Computed values

Formula  Case  Method  Remark  Result
clean GaN(000-1) 2x2, Ga adatom model  neutral Sc atom on Ga's site, 1.05 nm² slab cell  ωB97M-V//r2SCAN+rVV10  r2SCAN+rVV10 missed its lab check  E_seg (layer 6 → adatom site), negative if favorable -1.78 eV; energy change on moving the atom from the sixth layer to the second layer -1.50 eV; ΔE(6→4), negative when favorable -0.06 eV
clean Ge(111)-(2×2) with adatoms  neutral S atom on Ge's site, 1.66 nm² slab cell  r2SCAN+rVV10  this method missed its lab check; the dopant has lost some of that site's bonds  E_seg (layer 6 → adatom site), negative if favorable -1.65 eV
H-covered AlN(0001)-2×2 with N adatoms  neutral As atom on N's site, periodic cell with a 1.00 nm² cross section  RPBE//r2SCAN+rVV10  r2SCAN+rVV10 missed its lab check; includes a rearrangement of the surface  segregation energy from the sixth atomic layer to an adatom's place (negative if favourable) -4.44 eV; segregation energy from the sixth atomic layer to the second atomic layer (negative if favourable) -4.45 eV; segregation energy from the sixth atomic layer to the fourth atomic layer (negative if favourable) -0.39 eV